First-principles data

Q: What does ωB97M-V//PBE0-D3(BJ) in PySCF give for the gas-phase reaction V(OH)4 → V(OH)3 + OH (remark: not checked against measurements)?
A: The bond dissociation enthalpy, ΔH_298 is 362.0 kJ mol⁻¹.

Q: What does DFT-HSE06 give for interstitial Ga inside the layer in free-standing monolayer GaS (remark: the same atoms are lower as another defect; such values missed their lab check)?
A: The donor level (+1/0) above E$_v$ is 1.72 eV, the donor level (+1/0) below E$_c$ is 1.52 eV, the defect level ε(+1/0) with respect to the vacuum level is -5.05 eV, the acceptor level (0/−1) above E$_v$ is 2.30 eV, the acceptor level (0/−1) below E$_c$ is 0.94 eV and the defect level ε(0/-1) with respect to the vacuum level is -4.48 eV.